First-principles data

compound; space group; system; theory; remark; result
α-Al2O3; R-3c; (C_Al + Mg_Al) complex, charge +2, spin 1, about C1 symmetry, nucleus: O with 3 Al at 1.86 to 2.06 Å, 2.75 Å from the atom with the most spin; r²SCAN on HSE06 geometries; -; "oxygen-17 quadrupole coupling constant (QCC) -10.5 MHz; integrated spin magnetization in the atom's Voronoi volume 0.669 electrons"
rock-salt MgO; -; (Na_Mg + V_Mg) complex, charge 0, spin 3/2, about Cs symmetry, nucleus: O with 6 Mg at 2.07 to 2.14 Å, 2.8 Å from the atom with the most spin; r²SCAN on HSE06 geometries; -; "oxygen-17 quadrupole coupling constant (QCC) -1.18 MHz; integrated spin magnetization in the atom's Voronoi volume 0.070 electrons"
HfSiO4; I41/amd; (F_O + Ti_Hf) complex, charge 0, spin 1/2, about Cs symmetry, nucleus: O with 1 Si at 1.63 Å, 1 Ti at 2.11 Å and 1 Hf at 2.25 Å, 2.11 Å from the atom with the most spin, mean of 2 alike; PBEsol on HSE06 geometries; the sign means little, as η is near 1; oxygen-17 quadrupole coupling constant (QCC) -2.91 MHz
cubic Y2O3; Ia-3; Sb_Y defect, charge -3, spin 1/2, on the Y site with 6 O at a mean 2.28 Å, about C2 symmetry, nucleus: O with 4 Y at 2.19 to 2.33 Å, 3.73 Å from the atom with the most spin, mean of 2 alike; r²SCAN on HSE06 geometries; this charge is never the stable one; "oxygen-17 quadrupole coupling constant (QCC) -0.61 MHz; integrated spin magnetization in the atom's Voronoi volume 0.049 electrons"
m-ZrO2; -; (Ge_Zr + Hf_Zr) complex, charge +1, spin 1/2, about C1 symmetry, nucleus: O with 1 Ge at 1.89 Å and 2 Zr at 2.14 to 2.28 Å, 2.63 Å from the atom with the most spin; r²SCAN on HSE06 geometries; -; "oxygen-17 quadrupole coupling constant (QCC) -5.03 MHz; integrated spin magnetization in the atom's Voronoi volume 0.044 electrons"
HfZrO4; Pc; Y_Zr defect, polar orthorhombic phase, Hf and Zr in alternate (001) planes, charge +1, spin 1, about C1 symmetry, nucleus: O with 2 Hf at 2.06 to 2.34 Å, 1 Zr at 2.18 Å and 1 O at 2.34 Å, 2.93 Å from the atom with the most spin; r²SCAN on HSE06 geometries; a lower, rearranged state exists; "oxygen-17 quadrupole coupling constant (QCC) -4.88 MHz; integrated spin magnetization in the atom's Voronoi volume 0.340 electrons"
monoclinic HfO2; P21/c; (Sc_Hf + Zr_Hf) complex, charge 0, spin 1/2, about C1 symmetry, nucleus: O with 2 Hf at 2.14 to 2.23 Å and 1 Sc at 2.19 Å, with the most spin; r²SCAN on HSE06 geometries; -; "oxygen-17 quadrupole coupling constant (QCC) -11.7 MHz; integrated spin magnetization in the atom's Voronoi volume 0.685 electrons"
wurtzite ZnO; -; (Ag_Zn + V_O) complex, charge +2, spin 1/2, about Cs symmetry, nucleus: O with 3 Zn at 1.94 to 2.00 Å and 1 Ag at 2.04 Å, 2.04 Å from the atom with the most spin, mean of 2 alike; r²SCAN on HSE06 geometries; -; "oxygen-17 quadrupole coupling constant (QCC) -2.03 MHz; integrated spin magnetization in the atom's Voronoi volume 0.130 electrons"
rutile GeO2; P42/mnm; (Ga_Ge + Ga_Ge) complex, charge 0, spin 1, about Cs symmetry, nucleus: O with 3 Ge at 1.89 to 1.90 Å, 2.61 Å from the atom with the most spin, mean of 2 alike; r²SCAN on HSE06 geometries; -; "oxygen-17 quadrupole coupling constant (QCC) 7.25 MHz; integrated spin magnetization in the atom's Voronoi volume 0.041 electrons"
cubic In2O3; -; (Hf_In + V_In) complex, charge -1, spin 1/2, on the In site with 6 O at a mean 2.18 Å and the In site with 6 O at a mean 2.19 Å, about C1 symmetry, nucleus: O with 4 In at 2.14 to 2.27 Å, 2.67 Å from the atom with the most spin; r²SCAN on HSE06 geometries; this charge is never the stable one; "oxygen-17 quadrupole coupling constant (QCC) 1.72 MHz; integrated spin magnetization in the atom's Voronoi volume 0.052 electrons"
rutile (TiO2); -; Co_Ti defect, charge -1, spin 2, about D2h symmetry, nucleus: O with 3 Ti at 1.94 to 1.99 Å, 4.5 Å from the atom with the most spin, mean of 2 alike; r²SCAN on HSE06 geometries; "the ground state is unsure; the sign means little, as η is near 1"; oxygen-17 quadrupole coupling constant (QCC) 1.40 MHz
low quartz (SiO2); -; (Ge_Si + Na_i) complex, charge 0, spin 1/2, about C1 symmetry, nucleus: O with 1 Si at 1.59 Å and 1 Ge at 1.82 Å, 1.82 Å from the atom with the most spin; PBEsol on HSE06 geometries; "this charge is never the stable one; the sign means little, as η is near 1"; oxygen-17 quadrupole coupling constant (QCC) -4.27 MHz
beta-Ga2O3; C2/m; Sr_Ga defect, charge +2, spin 3/2, on the Ga site with 6 O at a mean 2.00 Å, about Cs symmetry, nucleus: O with 2 Ga at 1.87 Å and 1 Sr at 2.34 Å, 3.82 Å from the atom with the most spin; r²SCAN on HSE06 geometries; "a lower, rearranged state exists; a state with opposed spins is lower; the ground state is unsure; the sign means little, as η is near 1"; oxygen-17 quadrupole coupling constant (QCC) -6.28 MHz